- fluorite CdF2 (#225), (1 1 1)-oriented surface, 19.0 Å film: PBE mean distance to the nearest neighbour 2.374 Å, distance between the film's outermost nuclei 17.43 Å, shortest distance between two atoms 2.373 Å
- ordered In0.5Al0.5As0.875Sb0.125 (#6), Se_As defect (site 6 of 7), 1 in 14: LDA (remark: doubtful: it includes the strain energy of another functional's geometry) substitution energy 0.20 eV